Simulation summary

amorphous Ga-Zn oxide (Ga:Zn = 2:1), O atom (bonded to 1 Ga and 3 Zn; 3.39 Å from the defect) at an O vacancy (charge +2; the missing O was bonded to 2 Ga and 2 Zn; nearest metals Ga at 2.1 Å, Ga at 2.3 Å, Zn at 2.4 Å, Zn at 2.7 Å and Ga at 3.6 Å) / HSE06 on r2SCAN geometries (remark: such values missed their lab check; a learned potential made the glass; the sign means little, as η is near 1) / quadrupole coupling C_Q of ¹⁷O: 2.38 MHz
a-In–Ga–Zn–O with cation ratio In:Ga:Zn = 1:2:1, O atom (bonded to 2 In and 1 Ga; 2.97 Å from the defect) at interstitial H (charge -1; as a hydroxyl; nearest metals Ga at 2.4 Å, Ga at 2.5 Å, In at 3.1 Å, Ga at 3.3 Å and Ga at 3.3 Å) / HSE06 on r2SCAN geometries (remark: such values missed their lab check; a learned potential made the glass; metals trap two of the electrons, and in HSE06 such forms are almost never as stable as charge +1; includes a lasting rearrangement of the glass) / quadrupole coupling C_Q of ¹⁷O: 5.61 MHz